Relaxed structures from a DFT study of the reaction O-H* + Sn(NMe2)4 → O-Sn(NMe2)3* + HNMe2 (first ligand exchange) on Ge(100)-(2×1), with one OH and one H on each dimer, and every OH on the same side of the row

They can include metastable forms and reference structures, such as a clean host or a free molecule. Learned potentials proposed many of the starting structures, and made any amorphous part.

A slab (C6Ge56H41N3O4Sn), relaxed in r2SCAN+rVV10 with the first 32 atoms held:
111
Lattice="11.3135 0 0 0 11.3135 0 0 0 30" pbc="T T F"
H 3.679 0.85 6.012
H 9.329 0.845 6
H 4.81 1.982 6.005
H 10.466 1.981 6.005
H 0.845 3.673 6
H 6.507 3.678 6.011
H 1.98 4.81 6.005
H 7.639 4.811 6.005
H 3.673 6.502 6
H 9.335 6.507 6.012
H 4.809 7.637 6.005
H 10.467 7.639 6.005
H 0.85 9.335 6.012
H 6.502 9.33 6
H 1.982 10.467 6.005
H 7.637 10.466 6.005
Ge 2.828 0 6.94
Ge 8.485 0 6.94
Ge 0 2.828 6.94
Ge 5.657 2.828 6.94
Ge 2.828 5.657 6.94
Ge 8.485 5.657 6.94
Ge 0 8.485 6.94
Ge 5.657 8.485 6.94
Ge 1.414 1.414 8.354
Ge 7.071 1.414 8.354
Ge 4.243 4.243 8.354
Ge 9.899 4.243 8.354
Ge 1.414 7.071 8.354
Ge 7.071 7.071 8.354
Ge 4.243 9.899 8.354
Ge 9.899 9.899 8.354
Ge 11.297 0.023 9.762
Ge 2.806 2.847 9.762
Ge 8.514 2.805 9.757
Ge 0.02 5.633 9.759
Ge 5.635 5.681 9.758
Ge 2.842 8.474 9.764
Ge 8.463 8.504 9.76
Ge 5.673 11.292 9.76
Ge 4.234 1.406 11.096
Ge 7.08 4.244 11.076
Ge 9.898 7.067 11.088
Ge 1.415 9.913 11.11
Ge 4.234 7.073 11.243
Ge 7.069 9.898 11.246
Ge 9.914 1.42 11.255
Ge 1.408 4.236 11.252
Ge 5.676 2.819 12.429
Ge 2.828 0.008 12.501
Ge 8.495 5.642 12.458
Ge 11.311 8.478 12.455
Ge 8.495 0.001 12.689
Ge 0.012 2.826 12.737
Ge 2.82 5.655 12.695
Ge 5.646 8.485 12.697
Ge 7.015 1.488 13.981
Ge 4.324 4.16 13.956
Ge 9.832 4.32 14.034
Ge 7.134 6.994 13.979
Ge 1.338 7.142 14.004
Ge 9.97 9.832 13.996
Ge 4.18 9.964 14.032
Ge 1.498 1.354 14.082
Ge 6.181 5.117 15.222
Ge 8.99 7.967 15.234
Ge 5.187 0.511 15.259
Ge 3.433 2.314 15.281
Ge 7.958 3.342 15.264
Ge 10.778 6.211 15.27
Ge 2.323 8.974 15.283
Ge 0.531 10.742 15.276
H 5.617 0.163 16.694
H 11.052 2.453 16.743
H 8.288 2.966 16.721
H 11.126 5.916 16.737
H 2.663 8.572 16.726
O 3.234 2.944 16.941
O 5.735 5.634 16.89
O 8.492 8.42 16.907
O 11.201 11.085 16.89
H 0.65 3.908 17.18
H 5.063 5.038 17.247
H 7.776 7.844 17.198
H 2.481 2.518 17.433
H 3.202 11.196 17.497
C 0.108 3.046 17.583
H 10.555 3.426 18.142
N 1.015 2.247 18.402
H 4.065 10.028 18.495
C 3.395 10.897 18.531
Sn 0.515 0.271 18.678
H 3.943 0.409 19.015
H 9.137 9.683 19.022
H 8.58 0.822 19.108
N 2.158 10.553 19.201
H 2.004 3.867 19.301
C 1.452 2.966 19.595
H 10.59 9.12 19.859
C 9.778 9.852 19.898
C 9.252 0.89 19.979
H 9.67 1.899 20.012
N 10.316 11.208 19.969
H 2.127 2.341 20.186
H 0.617 3.279 20.238
H 2.93 9.189 20.592
C 2.352 10.122 20.572
H 9.191 9.65 20.802
H 8.638 0.758 20.878
H 1.394 9.937 21.058
H 2.901 10.86 21.178
